Calculated properties

DFT (r2SCAN) run on Nb2O9Sn3Zn (space group Cm) finished: electronic permittivity by r2SCAN = 5.51
DFT (r2SCAN) run on Cu3O6Pb (space group C2/m) finished: shear modulus = 38 GPa, Young's modulus = 96 GPa
r2SCANh run on TlBi16Mg7O48 (space group Fmmm) finished: magnetic moment = 0.00 μB per atom
r2SCAN+rVV10 run on ordered Hg0.8Cd0.2Te0.8Se0.2 (space group I-4) finished: density = 7.46 g/cm³, energy above competing phases = 34 meV/atom, cohesive energy = 1.94 eV/atom
DFT (r2SCAN) run on AsO5Ta (space group Pnma) finished: bulk modulus = 122 GPa
r2SCAN+rVV10 with the RPA's correction run on chalcopyrite As2GeZn (space group I-42d), neutral missing zinc atom (V_Zn) finished: energy of a vacancy of Zn with the RPA's correction = 2.15 eV
DFT (r2SCAN) run on Ni2Si2Zr(001) surface (space group I4/mmm) (remark: on the Zr side of (001), next to Zr) finished: energy of NH3's fragments side by side in r2SCAN = -1.93 eV
r2SCAN+rVV10 run on AgAuI4 (space group C2/c), neutral missing iodine atom (V_I), I-rich finished: formation energy = 1.09 eV
DFT (r2SCAN) run on NaNi2Se2 (space group P-3m1) (remark: the magnetic order is undecided) finished: largest atomic moment = 0.73 μB, magnetisation = 0.00 T, size of the spin polarisation at Fermi level = 0.00 %, lead of parallel spins over the best other order = -1 meV per magnetic atom
DFT (r2SCAN) run on Bi4La3Pd8 (space group Fm-3m) finished: density = 10.68 g/cm³, energy above competing phases = 65 meV/atom, cohesive energy = 4.27 eV/atom, states at Fermi level = 0.66 per eV per atom
an optimally tuned hybrid run on BrErMoO4 (space group P-1) (remark: 4f levels left out) finished: calculated band gap = 4.50 eV
DFT (r2SCAN) run on Pd2AgBi (space group Fm-3m), (110) surface finished: adsorption energy of OH by r2SCAN = 0.35 eV, adsorption energy of OOH by r2SCAN = 3.81 eV, adsorption energy of OH less that of OOH by r2SCAN = -3.463 eV